crystal & symmetry & method & ΔHf [eV/atom] \\
\hline
Sc2WNi2C5 & I4/mmm, No. 139 & r2SCAN meta-GGA & -0.26 \\
Lu2Cu2In & P4/mbm & r2SCAN meta-GGA & -0.43 \\